Calculated properties

| Compound | System | Method | Remark | Hydrogen binding energy with respect to interstitial H 5.8 Å into amorphous InGaZn4O7 (positive = bound), Fermi level in the middle of the amorphous InGaZn4O7 band gap [eV] |
|---|---|---|---|---|
| an O vacancy with added H near the interface of amorphous HfO2 on amorphous InGaZn4O7 | 2.7 Å into the amorphous InGaZn4O7 from interface 1 | HSE06 hybrid DFT | one site in one model; includes a wider rearrangement of the stack; a lower structure may be missing; the passivant doesn't stay bonded at the defect; binding against interstitial H probably comes from the glass's unlike sites, not an attraction; not checked against measurements | 0.31 |